* orthorhombic NbTi3O8 (Immm, no. 71), -1% isotropic strain within the (001) plane: GFN1-xTB (tight binding) cell volume per atom 9.3 Å^3/atom